* Zr₂CuH₂ (I4/mmm), lattice fixed to that of Zr₂PdH₂: GGA-PBEsol calculated electronic band gap 0.00 eV